formula; case; theory; remark; e²qQ/h (⁹¹Zr) [MHz]; η_EFG
monoclinic ZrO2; (Sr_Zr + Ta_Zr) complex, charge 0, spin 1/2, about C1 symmetry, nucleus: Zr with 7 O at 2.04 to 2.31 Å, 3.91 Å from the atom with the most spin; HSE06; "this charge is never the stable one; the sign means little, as η is near 1"; 23.3; 0.99